Computed values

Formula, Symmetry, Case, Functional, Typical Zr–Zr NN distance [Å], Typical dNN(Zr→Sc) [Å], Typical dNN(Zr→Al) [Å], Typical Sc–Sc NN distance [Å], Typical dNN(Sc→Al) [Å], Typical Al–Al NN distance [Å]
Al3Sc, Pm-3m, "randomly placed Zr atoms on Sc sites, 2.9 per 100 lattice sites, or 12% of the Sc sites", DFT (PBEsol), 5.13, 4.06, 2.88, 4.07, 2.87, 2.87